First-principles data

Formula & System & Functional & Remark & C_Q (e²qQ/h) of ⁷¹Ga [MHz] \\
\hline
a-GaZnO (Ga:Zn = 5:1) & Ga atom (bonded to 4 O; 2.53 Å from the defect) at interstitial H (charge +1; as a hydroxyl; nearest metals Ga at 2.5 Å, Ga at 2.6 Å, Ga at 2.6 Å, Ga at 2.7 Å and Ga at 3.3 Å) & LAK on r²SCAN geometries & such values missed their lab check; a learned potential made the glass; includes a lasting rearrangement of the glass & 29.5 \\